{"compound": "Co3NiSi8", "space_group": "Pm-3m", "method": "PET-OMat-S (machine-learned potential)", "modulus of rigidity (Hill average) [GPa]": 59.08, "isotropic Young's modulus in the Voigt–Reuss–Hill (VRH) scheme [GPa]": 157.9, "c11 [GPa]": 218.1, "c12 [GPa]": 131.4, "c44 [GPa]": 72.73}
{"compound": "Cd3Hg3S4Se2", "space_group": "Cm", "method": "SevenNet-0 (machine-learned potential)", "modulus of rigidity (Hill average) [GPa]": 12.83, "isotropic Young's modulus in the Voigt–Reuss–Hill (VRH) scheme [GPa]": 35.30}
{"compound": "NaCuI2", "space_group": "P4/mmm", "method": "PET-MAD-S 1.6 (machine-learned potential)", "modulus of rigidity (Hill average) [GPa]": 15.31, "isotropic Young's modulus in the Voigt–Reuss–Hill (VRH) scheme [GPa]": 39.40, "c11 [GPa]": 53.92, "c12 [GPa]": 20.26, "c13 [GPa]": 19.42, "c33 [GPa]": 51.11}
{"compound": "ZnSiPAs", "space_group": "R3m", "method": "PET-MAD-S 1.6 (machine-learned potential)", "modulus of rigidity (Hill average) [GPa]": 38.85, "isotropic Young's modulus in the Voigt–Reuss–Hill (VRH) scheme [GPa]": 98.77, "c11 [GPa]": 126.1, "c12 [GPa]": 53.61, "c13 [GPa]": 34.93, "c33 [GPa]": 147.9}